Calculated properties

Q: What does r2SCAN+rVV10 give for trigonal B4Hf2Hg4MgTi2 (P-3m1, no. 164) (partner: SrTiO3(001))?
A: The work of adhesion Wad on SrTiO3(001) (r2SCAN+rVV10) is 0.93 J/m².

Q: What does r2SCAN give for Mg2Pd8P (P4/mmm)?
A: The cell volume per atom is 15.1 A^3/atom.

Q: What does r2SCAN+rVV10 give for the I41md niobium arsenide (001)/Pnma molybdenum trioxide (100) interface?
A: The smallest cross-interface atomic separation is 1.86 angstrom and the interfacial dipole is -2.28 eV.

Task: estimate the r2SCAN+rVV10 result for bilayer ZrTe3.
Answer: interfacial normal stiffness 53.7 GPa/nm, ks 13.7 GPa/nm and vdW gap between facing atomic planes 3.31 angstrom

Task: estimate the r2SCAN+rVV10 with HSE06 band edges result for Fm-3m NaI(100) on Pnma BaSi2O5(100).
Answer: valence band offset Ev(NaI) − Ev(BaSi2O5) 2.60 eV and conduction band offset Ec(NaI) − Ec(BaSi2O5) 0.387 eV

Task: estimate the r2SCAN+rVV10 with HSE06 band edges result for the R3m molybdenum disulfide (0001)/Fm-3m cesium fluoride (100) heterojunction.
Answer: valence band offset Ev(MoS2) − Ev(CsF) 1.35 eV and conduction band offset Ec(MoS2) − Ec(CsF) -4.59 eV

Q: What does HSE06 + SOC give for an AlxGa1−xN (x = 0.375)/InxAl1−xN (x = 0.25) heterostructure, coherently strained to (0001)-oriented Al0.0625Ga0.9375N?
A: The calculated Eg(Al0.375Ga0.625N) is 3.91 eV and the calculated Eg(In0.25Al0.75N) is 3.57 eV.

Q: What does r2SCAN+rVV10 give for the Fm-3m aluminum(100)/Cmce Ba5Sb4(100) interface (remark: this method failed a lab check: work of separation)?
A: The interfacial work of separation is 1.17 J/m².

Task: estimate the r2SCAN+rVV10 result for chromium(110) in contact with dititanium nitride (110) (anti-rutile structure).
Answer: interfacial work of separation 3.29 J/m², min(W_sep, 2γ_metal) 3.29 J/m², contact angle 87.1 degrees and interface spacing 1.83 angstrom

Task: estimate the r2SCAN+rVV10 result for the Pnma lead chloride (001)/R-3m Ca2AsI(0001) interface.
Answer: interfacial work of separation 0.372 J/m², smallest cross-interface atomic separation 3.02 angstrom and interfacial dipole -0.771 eV

Task: estimate the r2SCAN result for tetragonal PZr3(130) (P42/n, no. 86).
Answer: E_vac − EF 3.43 eV

Task: estimate the r2SCAN with HSE06 band edges result for a tin/indium phosphide (110) stack (remark: this method failed a lab check: a barrier's change between two contacts on one III–V crystal; this method failed a lab check: a barrier's change between two nitrides or other such compounds on Si or Ge).
Answer: Schottky barrier to the conduction band 0.324 eV and Schottky barrier to the valence band 1.01 eV
In experiments on Sn on InP, the Schottky barrier for electrons is 0.35 eV (300 K, n-type, highest reported value).

Q: What does r2SCAN give for tetragonal Cu2Mg2OTi2 (I4/mmm, no. 139)?
A: The crystal density is 4.37 g/cc, the E_coh per atom is 4.02 eV atom⁻¹ and the N(EF) is 0.67 per eV per atom.

Task: estimate the r2SCAN+rVV10 result for F-43m BeSe(110) on P21/c As2Se3(010).
Answer: interfacial work of separation 0.226 J/m², smallest cross-interface atomic separation 3.38 angstrom and interfacial dipole 0.0122 eV

Q: What does r2SCAN+rVV10 give for the P4/mmm MnIr(112)/F-43m zinc sulfide (110) interface (remark: this method failed a lab check: work of separation)?
A: The interfacial work of separation is 1.91 J/m².

Task: estimate the r2SCAN result for trigonal NV4(02-23) (P3121, no. 152).
Answer: surface energy 2.40 J/m²

Q: What does r2SCAN+rVV10 give for the P-3m1 BaMg2Bi2(10-11)/I-42d CuBS2(110) interface?
A: The interfacial work of separation is 0.454 J/m², the smallest cross-interface atomic separation is 2.56 angstrom and the interfacial dipole is -0.354 eV.

Q: What does r2SCAN+rVV10 give for the P63mc zinc oxide (10-10)/Pna21 magnesium silicon nitride (100) interface?
A: The interfacial work of separation is 3.61 J/m², the smallest cross-interface atomic separation is 1.72 angstrom and the interfacial dipole is 0.00344 eV.

Task: estimate the r2SCAN+rVV10 result for P4/mmm MnIr(112) on Fm-3m BaO(100) (remark: this method failed a lab check: work of separation).
Answer: interfacial work of separation 1.55 J/m²

Task: estimate the r2SCAN result for NbP (P-6m2).
Answer: net magnetization 0.00 μB/atom

Task: estimate the r2SCAN+rVV10 result for the Fm-3m iridium(111)/P-3m1 SrMg2N2(0001) interface (remark: this method failed a lab check: work of separation).
Answer: interfacial work of separation 1.81 J/m²

Task: estimate the r2SCAN+rVV10 result for the P-6m2 zirconium monotelluride (10-10)/Fm-3m sodium bromide (100) interface (remark: this method failed a lab check: work of separation).
Answer: interfacial work of separation 0.212 J/m²

Q: What does HSE06 + SOC give for an In0.4375Ga0.5625As0.4375Sb0.5625/AlxGa1−xSb (x = 0.6875) heterostructure, coherently strained to (001)-oriented InAs?
A: The conduction band offset Ec(Al0.6875Ga0.3125Sb) − Ec(In0.4375Ga0.5625As0.4375Sb0.5625) is 0.911 eV, the valence band offset Ev(In0.4375Ga0.5625As0.4375Sb0.5625) − Ev(Al0.6875Ga0.3125Sb) is 0.0804 eV, the calculated Eg(In0.4375Ga0.5625As0.4375Sb0.5625) is 0.307 eV and the calculated Eg(Al0.6875Ga0.3125Sb) is 1.30 eV.

Q: What does an estimate of the branch point (r2SCAN) give for Mg3Zn2In5N5S5 (Pmc21)?
A: The E_CNL − EV is 1.58 eV.